Calculated properties

When S at the Σ9 symmetric tilt grain boundary with [1-10] tilt axis and (221) habit plane in fcc Cu (solute on the most highly compressed Cu site, 0.77 nm² of boundary per solute atom) is calculated with r2SCAN (remark: this method missed its lab check), the dopant or impurity segregation energy, bulk Cu substitutional site as zero (negative if trapped) is 0.08 eV.